| crystal | space group | case | functional | electronic DOS in a window of about ±0.4 eV centered on the Fermi energy [states/eV per atom] |
|---|---|---|---|---|
| Mg₅Al₃ | Amm2 | cadmium-for-aluminum substitution (site 2 of 3), site fraction 1/24 | r2SCAN meta-GGA | 0.403 |
| TaNb₂N₃ | P6̄m2 | neutral oxygen at an interstitial site, biaxial ε_∥ = +1.5% on (0001), 24 atoms/cell | r2SCAN meta-GGA | 0.058 |